Simulation summary

With r2SCAN+U, we obtain for ZnNiGeO$_4$ in Cmcm a n(Ge 4p) per atom summed over filled states of 1.0, a germanium 4p band centre (filled states only, valence band top at zero) of -4.68 eV, a n(O 2p) per atom summed over filled states of 5.2 and an oxygen 2p band centre (filled states only, valence band top at zero) of -3.08 eV.